First-principles data

[r²SCAN+rVV10] HF adsorbate on bixbyite In2O3(111) bearing 10.1 F per nm² from fluorination, associative (non-dissociative) adsorption at 0.56 nm⁻² (remark: one of several forms of this termination): shortest bond length between an F atom of the adsorbate and an In atom of the surface = 2.16 Å, shortest H···F hydrogen-bond distance in F-H···F, adsorbate as donor = 1.26 Å, largest adsorption-induced change in F-H bond length = 0.138 Å